Formula  Symmetry  System  Functional  Remark  Result
4H-SiC  P6$_3$mc, no. 186  B$_{C}$ defect, 1×10²⁰ neutral defects per cm³ on C k sites of the 4H polytype, 1 unpaired electron each, orientationally averaged  PBEsol (partly with r²SCAN force constants) + T-matrix and Boltzmann transport  the same calculation in r2SCAN missed its lab check; leaves out scattering by the defect's spin or reorientation; rough, as its electronic state depends on the k-points; the force constants are rough; sensitive to a small gap between the defect's levels  lattice thermal conductivity at 300 K (with only the defect's mass change) 425 W/(m K); lattice thermal conductivity at 300 K (with only the defect's force-constant change) 232 W/(m K)
C  Fd$\bar{3}$m, no. 227  B$_{i}$ defect, N$_{defect}$ = 1e20 cm^-3, charge state -1, free-carrier scattering omitted  r²SCAN + T-matrix and Boltzmann transport  this method missed its lab check on dopants that give free carriers  lattice thermal conductivity at 300 K (with only the defect's force-constant change, as if it had no mass) 804 W/(m K)